crystal; space group; system; functional; mean atomic volume [A^3/atom]
Ti5CN4; Immm; -1.6% uniaxial strain along [001]; GGA-PBE; 10